First-principles data

Task: estimate the SG4 result for ZnCd2Al2Te6 (P1).
Answer: E$_{form}$ -0.32 eV/atom